DFT results

| formula | symmetry | case | theory | remark | result |
|---|---|---|---|---|---|
| a-InZnO (In:Zn = 1:5) | - | O atom (bonded to 1 In and 3 Zn; 2.87 Å from the defect) at two interstitial H from a split H2 (charge 0; as one H on metal and a hydroxyl; the metals nearest to either H are Zn at 1.7 Å, Zn at 1.7 Å, Zn at 2.3 Å, Zn at 2.4 Å and Zn at 2.6 Å) | LAK on r2SCAN geometries | such values missed their lab check; a learned potential made the glass | quadrupole coupling C_Q of ¹⁷O 2.12 MHz |
| α-quartz SiO2 | P3221 | vacancy of O next to a vacancy of O, net spin 0 μB at charge 0 and 1 μB at charge -1, in a metastable form at charge 0 | DFT (r2SCAN) | this method missed its lab check | transition level above valence band (0/-1) 5.89 eV; transition level below conduction band (0/-1) 0.72 eV |
| α-Al2O3 | R-3c, rhombohedral | platinum at an interstitial site (Pt_i), charge -1, spin 1/2, about C1 symmetry, nucleus: Al with 4 O at 1.77 to 2.00 Å, 2.29 Å from the atom with the most spin | r2SCAN on HSE06 geometries | this charge is never the stable one | quadrupole coupling eQVzz/h of ²⁷Al -11.7 MHz; net spin on the atom (in its Voronoi cell) 0.048 electrons |
| amorphous In-Zn oxide (In:Zn = 1:1) | - | In atom (with a share of the trapped electrons; neighbours O at 2.13, 2.14, 2.19 and 2.33 Å; nearest metal In at 2.92 Å; 2.01 Å from the defect) at an O vacancy (charge 0; the missing O was bonded to 4 In; nearest metals In at 1.4 Å, In at 2.0 Å, In at 2.4 Å, In at 2.5 Å and Zn at 3.3 Å) | HSE06 ΔSCF on r2SCAN geometries | not checked against measurements; a learned potential made the glass | core-level In 3d binding-energy shift (relative to its element's mean in the defect-free film) 0.04 eV |
| F_O in amorphous In-Ga oxide (In:Ga = 1:5) | - | substitution at O sites coordinated to 1 In and 2 Ga, mean of 6 sites | hybrid DFT (HSE06) | a learned potential made the glass; not checked against measurements; some of its traps are shallow in r2SCAN, and may ionise in a larger cell | transition level below conduction band (+1/-1) -0.33 eV |
| ordered Hf0.5Zr0.5O2 | Pc, monoclinic | lanthanum replacing hafnium adjacent to tungsten replacing hafnium (La_Hf–W_Hf), polar orthorhombic phase, Hf and Zr in alternate (001) planes, charge -2, spin 3/2, about C1 symmetry, nucleus: Zr with 7 O at 2.05 to 2.31 Å, 3.46 Å from the atom with the most spin | r2SCAN on HSE06 geometries | not checked against measurements | quadrupole coupling eQVzz/h of ⁹¹Zr -21.1 MHz |
| diamond cubic Si | Fd-3m | Au on Si's site next to interstitial vanadium (V, which isn't a vacancy), net spin 2 μB at charge 0 and 3 μB at charge -1 | DD-r2SCAN | - | transition level above valence band (0/-1) 0.73 eV; transition level below conduction band (0/-1) 0.42 eV |
| GaN | - | manganese replacing gallium adjacent to hydrogen at an interstitial site (Mn_Ga–H_i), charge +1, spin 2, about Cs symmetry, nucleus: Ga with 4 N at 1.91 to 1.99 Å and 1 Mn at 2.72 Å, 2.72 Å from the atom with the most spin, mean of 2 alike | hybrid DFT (HSE06) | the isotropic part lacks core polarization | principal ⁶⁹Ga hyperfine value (smallest in size) 6.37 MHz; principal ⁶⁹Ga hyperfine value (middle in size) 7.31 MHz; principal ⁶⁹Ga hyperfine value (largest in size) 9.76 MHz |
| amorphous multicomponent oxide with In, Ga and Zn cations in a mole ratio of 5:1:3 | - | Zn atom (neighbours O at 1.88, 1.97, 1.98 and 1.99 Å; nearest metal Zn at 3.03 Å), quenched sample no. 5, free of defects | r2SCAN ΔSCF | not checked against measurements; a learned potential made the glass | core-level Zn 2p binding-energy shift (relative to its element's mean in the defect-free film) -0.13 eV |
| 4H-SiC | P63mc | Mg on Si's site next to interstitial C, 4H polytype, charge -1, spin 1/2, on the quasi-cubic site of Si, about Cs symmetry, nucleus: C with 1 C at 1.27 Å, 2 Si at 1.79 to 1.95 Å and 1 Mg at 2.22 Å, part of the defect and with the most spin, mean of 2 alike | r2SCAN on HSE06 geometries | in a test radical the isotropic part was over 25% off the all-electron value | isotropic ¹³C hyperfine coupling a 96.0 MHz; axial ¹³C hyperfine coupling b (A∥ = a + 2b) 27.8 MHz |
| amorphous In-Ga-Zn oxide (In:Ga:Zn = 2:3:1) | - | O atom (bonded to 1 In, 1 Ga and 1 Zn at 1.84 to 2.06 Å), defect-free, quenched sample 8 | HSE06 on r2SCAN geometries | such values missed their lab check; a learned potential made the glass | quadrupole coupling C_Q of ¹⁷O 5.78 MHz |
| Ge | Fd-3m, cubic | silver interstitial at the Lomer edge dislocation, Burgers vector 1/2⟨110⟩, line along ⟨110⟩, glide plane (001), core structure: 5/7 ring, one defect per 16.1 Å of line | HSE06 on r2SCAN geometries | the same calculation in r2SCAN missed its lab check in Si; an electronic state is unsure; the crystal between the cell's cores is strongly sheared | binding energy to the dislocation (positive if they attract, charge +1) 1.11 eV |
| ordered Ga0.25Al0.75P | P-43m, cubic | calcium replacing aluminum (Ca_Al), atomically ordered alloy | hybrid DFT (HSE06) | a further charge may be stable; not checked against measurements | highest stable charge 0.00 e; lowest stable charge -1 e |
| a-InZnO (In:Zn = 5:1) | - | O atom (bonded to 3 In; to 4 In without the defect; 2.29 Å from the defect) at an O vacancy (charge +2; the missing O was bonded to 4 In; nearest metals In at 2.4 Å, In at 2.4 Å, In at 2.6 Å, In at 2.7 Å and In at 3.6 Å) | LAK on r2SCAN geometries | such values missed their lab check; a learned potential made the glass | quadrupole coupling C_Q of ¹⁷O 5.49 MHz |
| SiHI2 adsorbed on Ni-terminated δ-Ni2Si(100) (axes b < a < c) precovered with 5.7 Cl per nm² | - | 1.05 nm² cell | rev-vdW-DF2 | - | shortest bond from adsorbate I to surface Ni 2.65 Å; shortest bond from adsorbate Si to surface Ni 2.23 Å; shortest bond from adsorbate H to surface Ni 1.62 Å; longest I-Si bond length within the adsorbate 2.65 Å; Si-H bond length within the adsorbate 1.62 Å |
| MoOCl adsorbate on Si-terminated Mo3Si(110) bearing 11.8 O atoms nm⁻² | - | periodic surface cell of 1.35 square nanometres | RPBE//rev-vdW-DF2 | the same calculation in rev-vdW-DF2 missed its lab check on clean surfaces; the surface itself rearranges; the layer rearranges into a higher form than its reference, and a lower one may exist; the layer has a lower arrangement that the search missed | adsorption energy (negative if bound) -3.37 eV; change in adsorption energy from the clean surface (positive if weaker) 0.56 eV |